Calculated properties

crystal & symmetry & case & theory & DOS near E$_F$ (about ±0.4 eV) [states/eV per atom] \\
\hline
rock-salt InAs & - & - & HSE & 0.437 \\
SrCaPd$_2$Ga & P2, #3 & (2,2) superlattice & r2SCAN+D3(BJ) & 0.453 \\